DD-RSH-CAM with spin-orbit coupling predicts that fluorite-type BaF2 has a theoretical excess of the least direct gap over the band gap by DD-RSH-CAM of 0.10 eV. HSE06 gives KHgF3 (Pnma) a theoretical least direct gap of 2.85 eV. HSE06 predicts that Mn5P2Te2 (P-3m1) has a theoretical band gap of 1.1 eV. r2SCAN predicts that ordered W0.75Mo0.25O2 (P1) has a formation energy of -2.1 eV per atom. r2SCAN+rVV10 gives Rb4RaU3O12 (Fmm2) (NM calculation) a bulk modulus of 68 GPa. r2SCAN+rVV10 gives FeClF2 (P4212) a largest atomic moment of 3.85 μB, a magnetisation of 0.00 T and a lead of parallel spins over the best other order of -170 meV per magnetic atom. PBE0 gives NaAuSb (Pnma) a volume of 24 Å³ per atom. r2SCAN+rVV10 predicts that LiTiCl4 (I-4m2) has a theoretical band gap of 0.8 eV. r2SCAN predicts that Y2FeIr3 (P63/mmc) has a formation energy of -0.7 eV per atom. r2SCAN+rVV10 predicts that Cs2AgAuCl6 (P4/mbm) has a formation energy of -1.3 eV per atom. r2SCAN+rVV10 predicts that PbF4 (I4/mmm) has a density of 6.66 g/cm³, an energy above competing phases of 33 meV/atom and a cohesive energy of 3.40 eV/atom. Experiment gives it a density of 6.7 g/cm³ and a cohesive energy of 3.02 eV per atom (heats of formation). vdW-DF-cx predicts that TlRhSnBr6 (P1) has a density of 5.83 g/cm³ and an energy above competing phases of 14 meV/atom.